Computed values

Within DFT-r2SCAN, an O atom (bonded to 2 In and 1 Ga; 3.98 Å from the defect) at an O vacancy holding two H (charge +2; as one H on metal and a hydroxyl; the missing O was bonded to 2 Ga and 1 Zn; nearest metals Ga at 2.0 Å, Zn at 2.1 Å, Ga at 2.5 Å, Ga at 3.1 Å and In at 3.4 Å) in amorphous InGaZnO₄ (a-InGaZnO₄) (remark: not checked against measurements; a learned potential made the glass; without the cell's charged background, about 0.2 eV higher per unit of positive charge; with the core hole its sign may differ) is found to have an O 1s XPS binding energy shift (initial-state approximation) referenced to the mean of all O sites in the defect-free film of -0.06 eV and an initial-state O 1s core-level shift (CLS) from the same atom's binding energy in the pristine structure of 0.42 eV.